Computed values

At the SevenNet-l3i5 (machine-learned potential) level, BiF$_6$V (#148) shows a volume of 17.6 Å3/atom. According to GGA-PBEsol, Ba$_2$BiHgSb (#36) (+0.75% isotropic strain within the (001) plane) has a strain energy of 0.649 meV/atom and an average in-plane stress (tensile positive) of 0.394 GPa. At the GGA-PBEsol level, Co$_8$NbTaW$_2$ (#156) (-3% [1$\bar{1}$00] uniaxial strain) shows a volume of 11.8 Å3/atom. At the PET-OMat-S+D3(BJ) (machine-learned potential) level, Cd2Zn2SeTe3 (Amm2) shows a polycrystalline transverse sound velocity of 1.722 km s⁻¹ and a Θ$_D$ (elastic) of 185.5 K. According to HSE, CdHgS$_6$Zn$_4$ (#156) has a calculated E$_g$ of 1.81 eV. At the r²SCAN level, NiPd$_4$ (#166) (ferromagnetic order) shows an a-axis lattice constant of 2.740 angstrom, a c lattice constant of 33.03 angstrom, a D$_{calc}$ of 11.23 g/cm3 and an average nearest-neighbor distance of 2.643 angstrom. At the r²SCAN level, B$_2$Np (#191) (remark: doubtful) shows a C$_{44}$ of 206.1 GPa, a Hill-averaged Poisson ratio of 0.053, an aggregate compressional wave velocity V$_P$ of 5.478 km s⁻¹, a polycrystalline transverse sound velocity of 3.764 km s⁻¹ and a Θ$_D$ (elastic) of 540.3 K. At the GGA-PBEsol level, AgCoSn$_6$ (#148) (remark: without LO-TO splitting) shows an ω$_{max}$(Γ) of 255 1/cm.